Calculated properties

Task: estimate the the study of doping limits (r2SCAN, against HSE06's band edges) result for stannite CuZn$_2$GaSe$_4$ in I$\bar{4}$2m.
Answer: n-type doping limit below the conduction-band bottom 0.537 eV and p-type doping limit above the valence-band top 0.26 eV

Task: estimate the the study of doping limits (r2SCAN, against HSE06's band edges) result for RbYSe$_2$ in P6$_3$/mmc.
Answer: n-type doping limit below the conduction-band bottom -0.83 eV and p-type doping limit above the valence-band top -0.35 eV

Task: estimate the the study of doping limits (r2SCAN+rVV10, against HSE06's band edges) result for Lu$_2$MgTe$_4$ in Fd$\bar{3}$m.
Answer: n-type doping limit below the conduction-band bottom -0.75 eV, p-type doping limit above the valence-band top -0.15 eV and higher doping limit -0.15 eV

Task: estimate the the study of doping limits (r2SCAN, against HSE06's band edges) result for MgIn$_2$GeN$_4$ in I$\bar{4}$2m.
Answer: n-type doping limit below the conduction-band bottom -1.16 eV, p-type doping limit above the valence-band top 1.32 eV and lower doping limit -1.16 eV

Task: estimate the the study of doping limits (r2SCAN, against HSE06's band edges) result for columbite-type MgV$_2$O$_6$.
Answer: n-type doping limit below the conduction-band bottom 0.53 eV and p-type doping limit above the valence-band top 1.86 eV

Q: What does the study of doping limits (r2SCAN, against HSE06's band edges) give for NaGaO2 in R-3m?
A: The n-type doping limit below the conduction-band bottom is 0.33 eV and the p-type doping limit above the valence-band top is 0.84 eV.

Task: estimate the the study of doping limits (r2SCAN+rVV10, against HSE06's band edges) result for Al4SnBi2Te in I-42m.
Answer: n-type doping limit below the conduction-band bottom 0.372 eV and p-type doping limit above the valence-band top 0.52 eV

Task: estimate the the study of doping limits (r2SCAN+rVV10, against HSE06's band edges) result for LiIn$_5$S$_8$ in F$\bar{4}$3m.
Answer: n-type doping limit below the conduction-band bottom -0.658 eV and p-type doping limit above the valence-band top 1.15 eV

Q: What does the study of doping limits (r2SCAN, against HSE06's band edges) give for Ba$_2$CeO$_4$ in Pbam?
A: The n-type doping limit below the conduction-band bottom is -0.28 eV.

Task: estimate the the study of doping limits (r2SCAN+rVV10, against HSE06's band edges) result for Ga2AlAs3 in I-4m2.
Answer: n-type doping limit below the conduction-band bottom -0.09 eV, p-type doping limit above the valence-band top -0.57 eV and higher doping limit -0.09 eV

Task: estimate the the study of doping limits (r2SCAN, against HSE06's band edges) result for K2PbO3 in Cmc21.
Answer: n-type doping limit below the conduction-band bottom -0.73 eV

Q: What does the study of doping limits (r2SCAN+rVV10, against HSE06's band edges) give for SnGe$_7$Te$_8$ in R3m?
A: The n-type doping limit below the conduction-band bottom is 0.689 eV and the p-type doping limit above the valence-band top is -0.62 eV.

Task: estimate the the study of doping limits (r2SCAN, against HSE06's band edges) result for Zn$_3$Te$_2$Se in Cc.
Answer: n-type doping limit below the conduction-band bottom 0.175 eV and p-type doping limit above the valence-band top -0.50 eV

Task: estimate the the study of doping limits (r2SCAN+rVV10, against HSE06's band edges) result for SrMg$_2$As$_2$ in P$\bar{3}$m1.
Answer: n-type doping limit below the conduction-band bottom -0.40 eV, p-type doping limit above the valence-band top -0.24 eV and lower doping limit -0.40 eV

Task: estimate the the study of doping limits (r2SCAN, against HSE06's band edges) result for Dy$_5$Si$_2$BO$_{13}$ in Pm.
Answer: n-type doping limit below the conduction-band bottom 2.40 eV and p-type doping limit above the valence-band top 2.09 eV

Q: What does the study of doping limits (r2SCAN, against HSE06's band edges) give for In2AlN3 in Cmc21?
A: The n-type doping limit below the conduction-band bottom is -1.79 eV and the p-type doping limit above the valence-band top is 0.31 eV.

Q: What does the study of doping limits (r2SCAN, against HSE06's band edges) give for CdIn$_2$GeAs$_4$ in I$\bar{4}$2m?
A: The n-type doping limit below the conduction-band bottom is -0.38 eV and the p-type doping limit above the valence-band top is 0.13 eV.

Q: What does the study of doping limits (r2SCAN, against HSE06's band edges) give for AgHg$_2$InSe$_4$ in Cm?
A: The n-type doping limit below the conduction-band bottom is -0.56 eV and the p-type doping limit above the valence-band top is 0.24 eV.

Task: estimate the the study of doping limits (r2SCAN, against HSE06's band edges) result for wurtzite-derived CdGeN$_2$.
Answer: n-type doping limit below the conduction-band bottom -1.15 eV, p-type doping limit above the valence-band top 1.43 eV and higher doping limit 1.43 eV

Q: What does the study of doping limits (r2SCAN, against HSE06's band edges) give for wadeite-type Rb$_2$SnSi$_3$O$_9$?
A: The n-type doping limit below the conduction-band bottom is 0.59 eV and the p-type doping limit above the valence-band top is 0.30 eV.

Task: estimate the the study of doping limits (r2SCAN+rVV10, against HSE06's band edges) result for MgZn$_4$S$_5$ in P3m1.
Answer: n-type doping limit below the conduction-band bottom 0.25 eV and p-type doping limit above the valence-band top -0.12 eV

Task: estimate the the study of doping limits (r2SCAN+rVV10, against HSE06's band edges) result for luzonite-type In3GaAs4 in P-43m.
Answer: n-type doping limit below the conduction-band bottom -0.96 eV, p-type doping limit above the valence-band top -0.59 eV and lower doping limit -0.96 eV

Q: What does the study of doping limits (r2SCAN, against HSE06's band edges) give for Ba2AuScO4 in P4/mmm?
A: The n-type doping limit below the conduction-band bottom is 0.171 eV and the p-type doping limit above the valence-band top is 0.55 eV.

Task: estimate the the study of doping limits (r2SCAN+rVV10, against HSE06's band edges) result for Mg$_4$Te$_3$S in P$\bar{4}$3m.
Answer: n-type doping limit below the conduction-band bottom -0.54 eV, p-type doping limit above the valence-band top 0.57 eV and lower doping limit -0.54 eV